1. hydroxylated α-cristobalite SiO2(101) (single silanols, 4.9 OH/nm²), band of the wag of CH2 bonded to two C (one mode per cell) at the reacting site after the step O-H* + Si(nPr)Cl3 → O-Si(nPr)Cl2* + HCl, 1.6 nm² per periodic cell: rev-vdW-DF2 (remark: not checked against measurements; the product may have lower forms) infrared intensity I⊥ (per cell, field perpendicular to the surface plane) 0.2 km/mol
2. amorphous Si3N4 with 4.3 NH2 and 4.3 NH per nm², reaction NH2* + Hthd → thd* + NH3 (Hthd = 2,2,6,6-tetramethyl-3,5-heptanedione (enol)), 2.33 nm² cell, gas at 10 Pa: transition-state theory on r2SCAN+rVV10 (remark: this method missed its lab check on sticking probabilities; a higher saddle may lie on the way; an upper limit; its edge-sharing tetrahedra may be unusually reactive; one patch of a glass that a learned potential made; the slab has a lower form) log₁₀ of the net reaction rate per surface site (s⁻¹) at 150 °C, side reactions ignored -5.8, log₁₀ of the net reaction rate per surface site (s⁻¹) at 250 °C, side reactions ignored -5.1, log₁₀ of the net reaction rate per surface site (s⁻¹) at 350 °C, side reactions ignored -4.7, log₁₀ of the net reaction rate per surface site (s⁻¹) at 450 °C, side reactions ignored -4.3
3. Mo(CH3NCH2)(N(CH3)2)3 adsorbed on Mo(110) precovered with 9.1 C per nm², 1.75 nm² cell: rev-vdW-DF2 (remark: the surface itself rearranges; the layer has a lower arrangement that the search missed; may include a further rebuilding of the surface) nearest-neighbor distance from adsorbate Mo to surface Mo 2.92 Å, shortest interfacial C–Mo bond, adsorbate C to surface Mo 2.22 Å, shortest interfacial N–Mo bond, adsorbate N to surface Mo 2.19 Å, d_max(Mo-N) within the adsorbate 2.29 Å, d_max(C-N) within the adsorbate 1.48 Å
4. OsSi2 (C2/m), r2SCAN structure, axes b < c < a: LAK + Boltzmann transport with a constant relaxation time (remark: the same calculation in r2SCAN missed its lab check on Hall coefficients for a constant mean free path; its Fermi surface is small, so slight doping could change this greatly; it has a gap, or nearly one, in some functional, so may be no metal; a component's sign depends on the scattering that is assumed; so anisotropic that a polycrystal's value can lie far from the mean) direction-averaged initial slope dρ_H/dB of the ordinary Hall resistivity at 295 K (negative if electron-like) -47.9 ×10⁻¹⁰ m³/C
5. amorphous phase of In-Ga-Zn-O with 2:2:1 cation stoichiometry, Zn atom (neighbours O at 1.95, 1.95, 1.97 and 2.06 Å; H at 2.03 Å; nearest metal Zn at 2.92 Å; 2.03 Å from the defect) at interstitial H (charge 0; as H on metal; nearest metals Zn at 2.0 Å, Zn at 2.1 Å, Ga at 2.8 Å, Zn at 2.9 Å and Ga at 3.0 Å): LAK on r2SCAN geometries (remark: a learned potential made the glass; the isotropic part lacks core polarization; this form is never the stable one in HSE06) a_iso(⁶⁷Zn) -35.2 MHz, ⁶⁷Zn HFC tensor principal value of least magnitude -28.3 MHz, principal value of A(⁶⁷Zn) with the second-largest magnitude -36.7 MHz, largest-magnitude principal component of the zinc-67 hyperfine interaction -40.7 MHz
6. the reaction cyclo[C(C(C)(CH3))CHCHC(CH)CHCH]* → cyclo[C(C(C)(CH3))CHCHC(C)CHCH]* + H* on Ru(10-11): rev-vdW-DF2 r(C···H) of the scissile bond in the transition structure 1.58 Å, imaginary frequency of the transition state (magnitude, rigid slab) 835 cm^-1, transition-state net Bader charge of the adsorbate -1.36 e, ZPE correction to Ea,fwd -0.18 eV
7. gaseous TaF5, name: tantalum pentafluoride: ωB97X-D3(BJ) ZPVE 0.305 eV, lowest harmonic frequency 106 cm^-1, largest harmonic wavenumber 744 cm^-1
8. the gas-phase ion-pair formation e⁻ + TaCl3I → TaCl2I⁺ + Cl⁻ + e⁻: CCSD(T)//ωB97X-D3(BJ) (remark: not checked against measurements) thermodynamic threshold (T = 0 K) 8.15 eV
9. YBi2Cu2O4Se2 (I4/mmm), r2SCAN structure: r2SCAN + Boltzmann transport with a constant mean free path (remark: not checked against measurements) orbital magnetoresistance with the field perpendicular to the current (three-axis average, field × mean free path = 100 T nm) 1.5 %, orbital magnetoresistance with the field perpendicular to the current (three-axis average, field × mean free path = 1000 T nm) 49 %, longitudinal orbital magnetoresistance Δρ/ρ at Bℓ = 100 T nm, averaged over three axes 0.32 %, longitudinal orbital magnetoresistance Δρ/ρ at Bℓ = 1000 T nm, averaged over three axes 6.9 %
10. N on O's site in amorphous In-Ga-Zn oxide (In:Ga:Zn = 4:1:1), at an O site originally bonded to In at 2.05 Å, In at 2.18 Å, In at 2.26 Å, In at 2.46 Å: DD-PBE0 (remark: a learned potential made the glass; not checked against measurements, and a related check on crystals missed; one site in one model) transition level ε(1+/1-) measured down from the CBM 0.69 eV, transition level ε(1+/1-) measured from the VBM 2.27 eV
11. bare CoSi2(111) slab whose topmost trilayer is Si–Co–Si, surface Co atom (bonded to 7 Si, and to Si of the adsorbate; 0.6 Å below the adsorbate-free surface's top heavy atom) beside intact adsorbed Si(OEt)4, coverage = 0.91/nm2: RPBE ΔSCF on r2SCAN+rVV10 geometries (remark: its lab check passed, but had no case like this; its calibration, in a metal, may not carry over) Co 2p3/2 core-electron binding energy (CEBE) from EF on a scale anchored to one measured line 778.91 eV
12. adsorbed O atom on an isolated MoS2 monolayer (2H polytype) with both in-plane lattice constants expanded by 4%: dielectric-dependent range-separated hybrid r2SCAN stable defect charge q (EF = midgap) 0.00 e, unique stable charge state 0.00 e
13. amorphous HfO2 with 6.7 OH/nm², trichloro(cyclopentadienyl)hafnium adsorbed on a full inhibitor layer of bis(dimethylamino)dimethylsilane (bound by SiMe2(NMe2)2 + H* → SiC4H12N* + C2H7N; 1.7 per nm²), in-plane cell area 1.19 nm²: transition-state theory on optB88-vdW//r2SCAN+rVV10 (remark: not checked against measurements; one patch of a glass that a learned potential made; with estimated vibrations) base-10 logarithm of the rate constant for desorption of the intact molecule in s⁻¹ at 150 °C 10.4, base-10 logarithm of the rate constant for desorption of the intact molecule in s⁻¹ at 250 °C 11.8, base-10 logarithm of the rate constant for desorption of the intact molecule in s⁻¹ at 350 °C 12.7
14. RuAl (Pm-3m, cubic), substitutional Cu on the Ru site at the [001](110) unstable stacking fault: RPBE on r2SCAN geometries (remark: not checked against measurements; the reference site may not be converged; the straight path's top, though a path that relaxes sideways is lower) E_seg at the site nearest the fault plane, negative for binding 0.081 eV, E_seg at the most stable site near the fault, negative for binding 0.011 eV
15. amorphous Ta2O5 with 4.7 OH/nm², MoCl5 adsorbed on a full inhibitor layer of bis(dimethylamino)dimethylsilane (bound by SiMe2(NMe2)2 + H* → SiC4H12N* + C2H7N; 3.1 per nm²), in-plane cell area 1.27 nm²: transition-state theory on r2SCAN+rVV10 (remark: not checked against measurements; one patch of a glass that a learned potential made; the adsorbed precursor is ionized, so this holds only at about one per cell; the slab has a lower form; with estimated vibrations) log10 of the attempt frequency for molecular desorption in s⁻¹ at 400 °C 16.5
16. Al5W (P6_322, hexagonal): TASK (remark: not checked against measurements) spin-summed Fermi surface area 12.0 Å⁻², ⟨vF⟩ 8.84 ×10⁵ m/s, Fermi-level DOS per atom 0.133 states/(eV atom)
17. gas-phase reaction SiF4 → SiF3 + F: ωB97M(2)//PBE0-D3(BJ) bond dissociation enthalpy (BDE) at 298 K 675.5 kJ/mol
18. vacancy-compensated Sc-doped Pca2₁ ZrO2, Sc on 6.25% of cation sites and vacancies on 1.56% of O sites, (001)-oriented film at +2% epitaxial strain, biaxial, one Zr30Sc2O63 special quasirandom structure, uniform switching through the t-phase: r2SCAN+rVV10 (remark: this method missed its lab check; the tetragonal structure is no minimum here, so the path may pass by others; real films switch at far lower fields) intrinsic Ec from the steepest slope of the path (forward) 8.1 MV/cm, intrinsic coercive field from the maximum slope of the switching path, backward 7.0 MV/cm
19. clean SrO-terminated (001) surface of tetragonal SrTiO3, etch step *OH + *OH → *O + H2O(g) (H2O forming from OH and a neighbouring OH; once the site has reacted with 2 HBr), 1.21 nm² slab cell: rev-vdW-DF2//r2SCAN+rVV10 (remark: not checked against measurements; the initial surface may have a lower form; the product is barely a minimum) reaction energy to the adsorbed products, before desorption 0.35 eV
20. anatase TiO2, point defect Fe_Ti, charge -2, spin 2, about D2d symmetry, nucleus: Ti with 6 O at 1.87 to 2.02 Å, 3.02 Å from the atom with the most spin, mean of 4 alike: DD-PBE0 on HSE06 geometries (remark: hardly checked against measurements for such a metal) isotropic HFCC of titanium-47 -0.48 MHz, A_dip(⁴⁷Ti) (A∥ = A_iso + 2A_dip) -0.23 MHz
21. amorphous InZnO_x (In/Zn = 1/3), In atom (bonded to 4 O; to 5 O without the defect; 2.65 Å from the defect) at an O vacancy holding one H (charge +1; as H on metal; the missing O was bonded to 1 In and 3 Zn; nearest metals Zn at 1.9 Å, Zn at 1.9 Å, Zn at 2.5 Å, In at 2.7 Å and In at 3.3 Å): r2SCAN (remark: such values missed their lab check, which had only other elements; a learned potential made the glass; the structure isn't a minimum in HSE06) nuclear quadrupole interaction constant C_Q(¹¹⁵In) -241 MHz, electric-field-gradient (EFG) asymmetry η 0.78
22. vacancy-compensated Mg-doped Pca2₁ ZrO2, Mg on 9.38% of cation sites and vacancies on 4.69% of O sites, fully relaxed, one Zr29Mg3O61 SQS, uniform shift-across (SA) switching path through Pbcm, O passing through the cation planes: PBEsol (remark: the same calculation in r2SCAN+rVV10 missed its lab check; a more distorted form of the stress-free polar phase is lower; real films switch at far lower fields) intrinsic Ec from the steepest slope of the path (forward) 16.9 MV/cm, intrinsic coercive field from the maximum slope of the switching path, backward 12.1 MV/cm
23. wurtzite GaN (P6_3mc, hexagonal), v_N–Ca_Ga center, total spin moment of 1 μB in the +1 charge state and 0 μB in the 0 charge state: r2SCAN mass-weighted lattice relaxation ΔQ between the +1 and 0 charge states 3.71 amu^½ Å, largest atomic displacement between the +1 and 0 charge states 0.27 Å
24. unsupported (011) nanosheet comprising 4 cationic layers of orthorhombic Pca21-ZrO2, c as the polar axis, unpassivated, surface polarity assigned as cleaved: LDA on r2SCAN+rVV10 geometries (remark: not checked against measurements) bulk energy of the parent phase with respect to monoclinic P21/c bulk 40.1 meV per cation
25. hexagonal wurtzite GaN with a cation-site Be fraction of 4.17% and an anion-site O fraction of 4.17%, zero external stress, single Ga46Be2N46O2 SQS cell, concerted ferroelectric switching via layered hexagonal geometry: PBEsol (remark: the same calculation in r2SCAN+rVV10 missed its lab check; real films switch at far lower fields) intrinsic Ec from the steepest slope of the path (forward) 35.9 MV/cm, intrinsic coercive field from the maximum slope of the switching path, backward 35.7 MV/cm
26. loss of one F atom from adsorbed IrF5 to the Al/Ir-terminated IrAl(110) surface, leaving IrF4* and F*: rev-vdW-DF2 (remark: this method missed its lab check) forward activation barrier from the adsorbed reactant 0.31 eV
27. process SiHI2(g) + e⁻ → SiI2(g) + H⁺(g) + 2e⁻: ωB97M-V//ωB97X-D3(BJ) (remark: not checked against measurements) thermodynamic threshold (T = 0 K) 15.46 eV
28. a-Si2N2O (NH2: 1.7 nm⁻², OH: 3.4 nm⁻², NH: 3.4 nm⁻²), reaction O-[C3H9Si]* + HfCl4 → O-HfCl3* + [C3H9Si]Cl at a full inhibitor layer of (dimethylamino)trimethylsilane (bound by SiMe3(NMe2) + H* → SiC3H9* + C2H7N; 2.5 per nm²), less one molecule per cell,, surface cell area 1.18 nm², p = 10 Pa: transition-state theory on ωB97M-V//r2SCAN+rVV10 (remark: not checked against measurements; its edge-sharing tetrahedra may be unusually reactive; one patch of a glass that a learned potential made; the slab has a lower form; with estimated vibrations) log₁₀ of the net reaction rate per surface site (s⁻¹) at 150 °C, side reactions ignored -6.2, log₁₀ of the net reaction rate per surface site (s⁻¹) at 250 °C, side reactions ignored -4.9, log₁₀ of the net reaction rate per surface site (s⁻¹) at 350 °C, side reactions ignored -4.3
29. amorphous indium gallium zinc oxide (In:Ga:Zn = 3:2:1 in atomic ratio) with interstitial hydrogen: HSE06 (remark: a learned potential made the glass; not checked against measurements; leaves out levels buried in the valence band; some of its traps are shallow in r2SCAN, and may ionise in a larger cell) standard deviation over sites of the filled Kohn-Sham defect level (charge -1, as a hydroxyl beside two trapped electrons) 0.36 eV
30. Cl on O's site in amorphous InGaZnO4 (cooled at 270 K/ps), at an O site originally bonded to Ga at 1.90 Å, Ga at 2.04 Å, In at 2.12 Å, In at 2.30 Å, Fermi level at the conduction band minimum, against ½Cl2 and ½O2: DD-PBE0 (remark: a learned potential made the glass; not checked against measurements; one site in one model) E^f (q = -1) 3.40 eV
31. amorphous phase of In-Ga-Zn-O with 4:2:3 cation stoichiometry, O atom (bonded to 1 In and 2 Ga; to 2 In and 2 Ga without the defect; 3.02 Å from the defect) at an O vacancy holding one H (charge +1; as H on metal; the missing O was bonded to 2 In and 1 Ga; nearest metals Ga at 1.7 Å, In at 2.2 Å, In at 2.3 Å, Zn at 2.7 Å and Zn at 3.5 Å): r2SCAN (remark: not checked against measurements; a learned potential made the glass; without the cell's charged background, about 0.2 eV higher per unit of positive charge; with the core hole its sign may differ) O 1s binding energy shift in the initial-state approximation, relative to the O mean in the pristine film 0.29 eV, change in the atom's initial-state O 1s binding energy on introducing the defect -0.32 eV
32. one Zn atom on free-standing monolayer 1H-MoSe2 with a vacancy of one Mo and three of its Se neighbours (cut from the upper face): rev-vdW-DF2 on r2SCAN+rVV10 geometries (remark: not checked against measurements; leaving the opening costs more) through-layer migration barrier for an atom landing on the upper face, relative to its landing site 0.21 eV, through-sheet diffusion barrier from below, starting at the landing site 0.09 eV